r²SCAN run on fluorinated monoclinic HfO2(-111), with 18.3 F per nm², after adding 6.1 HF per nm², one impact of a neutral 50 eV Ar atom, incident along the normal, on a line that passes 1.12 Å from H 2.2 Å below the top and 0.58 Å from O 2.9 Å below the top, slab at 0 K, at the moment of the greatest force on the projectile (remark: not checked against measurements; one trajectory, not a mean) finished: PE vs. resting slab + distant projectile = 16.33 eV